Calculated properties

[HSE06 on r2SCAN geometries] Si (Fd-3m), interstitial C at the 30° Shockley partial, Burgers vector 1/6⟨112⟩, line along ⟨110⟩, glide plane (111), core structure: glide set, with its core atoms paired along the line, one defect per 15.4 Å of line (remark: the same calculation in r2SCAN missed its lab check): binding energy to the dislocation (positive if they attract, Fermi level 0.16 eV above the valence band) = 1.42 eV, binding energy to the dislocation (positive if they attract, Fermi level 1.11 eV above the valence band) = 1.49 eV
[HSE06 on r2SCAN geometries] CSi (P6₃mc), Ni_i at the C-terminated core of the 90° Shockley partial of a basal-plane dislocation, 4H polytype, Burgers vector 1/3⟨1-100⟩, line along ⟨11-20⟩, glide plane (0001), core structure: glide set, with the double-period reconstruction, one defect per 12.3 Å of line (remark: the same calculation in r2SCAN missed its lab check in Si): binding energy to the dislocation (positive if they attract, charge 0) = 2.34 eV, binding energy to the dislocation (positive if they attract, charge +1) = 2.65 eV